rhombohedral PbHgTe2 [No. 166]; PBEsol; D(E) averaged from about 0.2 eV below to about 0.2 eV above EF 0.355 states/eV per atom; average band velocity magnitude at EF 7.162 10⁵ m/s
tetragonal Sr2TiMnO6 [No. 123], -1.6% biaxial strain in the (001) plane; PBE (remark: not the ground state); magnetization M 0.30 μ_B/atom
double perovskite Cs2CuBiCl6 [No. 225]; HSE06; calculated Eg^dir 3.128 eV
B2 ruthenium aluminide, +2% biaxial strain in the (001) plane; MACE-MPA-0 (machine-learned potential) (remark: without LO-TO splitting); highest phonon wavenumber at q = 0 (without LO–TO splitting) 269 cm⁻¹